Q: What does ωB97X-D3(BJ) give for the transition state of the gas-phase oxidative addition PtCl2(CO) + HCl → PtHCl3(CO) (singlet path)?
A: The Cl-H distance (breaking bond) is 1.84 Å, the Cl-H Mayer bond order (breaking bond) is 0.28, the Pt-Cl distance (forming bond) is 2.33 Å, the Pt-Cl Mayer bond order (forming bond) is 0.70, the Pt-H distance (forming bond) is 1.56 Å and the Pt-H Mayer bond order (forming bond) is 0.70.

Task: estimate the ωB97X-D3(BJ) result for the gas-phase MoI4 + HCl → MoHClI4 oxidative addition transition state (singlet-state reaction).
Answer: Cl-H distance (breaking bond) 1.69 Å, Cl-H Mayer bond order (breaking bond) 0.27, Mo-Cl distance (forming bond) 2.47 Å, Mo-Cl Mayer bond order (forming bond) 0.80, Mo-H distance (forming bond) 1.67 Å and Mo-H Mayer bond order (forming bond) 0.60

Q: What does ωB97X-D3(BJ) give for the transition state of the gas-phase oxidative addition MoCp(CO)(NO) + HCl → MoHCpCl(CO)(NO) (singlet-state reaction)?
A: The Cl-H distance (breaking bond) is 1.30 Å, the Cl-H Mayer bond order (breaking bond) is 0.88, the Mo-Cl distance (forming bond) is 2.63 Å, the Mo-Cl Mayer bond order (forming bond) is 0.39, the Mo-H distance (forming bond) is 2.48 Å and the Mo-H Mayer bond order (forming bond) is 0.06.

Q: What does ωB97X-D3(BJ) give for the gas-phase oxidative addition Ru(acac)2(CO) + HCl → RuH(acac)2Cl(CO) (acac: acetylacetonate) (remark: a species has a lower, rearranged form)?
A: The Cl-H distance (broken bond, in the product) is 3.48 Å, the Cl-H Mayer bond order (broken bond, in the product) is 0.00, the Ru-Cl distance (new bond in the product) is 2.35 Å, the Ru-Cl Mayer bond order (new bond in the product) is 0.94, the Ru-H distance (new bond in the product) is 1.58 Å and the Ru-H Mayer bond order (new bond in the product) is 0.68.

Task: estimate the ωB97X-D3(BJ) result for the transition state of the gas-phase oxidative addition Ir(CH2CHCH2)(CO)3 + HCl → IrH(CH2CHCH2)Cl(CO)3 (singlet path).
Answer: Cl-H distance (breaking bond) 1.53 Å, Cl-H Mayer bond order (breaking bond) 0.54, Ir-Cl distance (forming bond) 2.56 Å, Ir-Cl Mayer bond order (forming bond) 0.39, Ir-H distance (forming bond) 1.75 Å and Ir-H Mayer bond order (forming bond) 0.37

Task: estimate the ωB97X-D3(BJ) result for the reactant complex of the gas-phase oxidative addition Rh(EtCp)(CO) + HCl → RhH(EtCp)Cl(CO) (2S+1 = 1).
Answer: Cl-H distance (bond that the reaction breaks) 1.29 Å, Cl-H Mayer bond order (bond that the reaction breaks) 0.94, Rh-Cl distance (bond that the reaction forms) 2.42 Å, Rh-Cl Mayer bond order (bond that the reaction forms) 0.41, Rh-H distance (bond that the reaction forms) 3.01 Å and Rh-H Mayer bond order (bond that the reaction forms) 0.00

Task: estimate the ωB97X-D3(BJ) result for the gas-phase reaction of IrCl(CO)3 with HCl giving the oxidative-addition product IrHCl2(CO)3 (remark: the path may end in a higher isomer of the product).
Answer: Cl-H distance (broken bond, in the product) 4.02 Å, Cl-H Mayer bond order (broken bond, in the product) 0.12, Ir-Cl distance (new bond in the product) 2.43 Å, Ir-Cl Mayer bond order (new bond in the product) 0.61, Ir-H distance (new bond in the product) 1.59 Å and Ir-H Mayer bond order (new bond in the product) 0.79

Task: estimate the ωB97X-D3(BJ) result for the gas-phase IrCl(CO)3 + HCl → IrHCl2(CO)3 oxidative addition transition state (singlet-state reaction).
Answer: Cl-H distance (breaking bond) 1.65 Å, Cl-H Mayer bond order (breaking bond) 0.42, Ir-Cl distance (forming bond) 2.59 Å, Ir-Cl Mayer bond order (forming bond) 0.41, Ir-H distance (forming bond) 1.65 Å and Ir-H Mayer bond order (forming bond) 0.53